DFT results

gallium antimonide-I, Be_Ga, q = -1, point group T_d
functional: HSE06 at r2SCAN's lattice
Be–Sb separation averaged over 4 neighbours of the defect's beryllium atom (64-site supercell, single-k-point sampling): 2.480 angstrom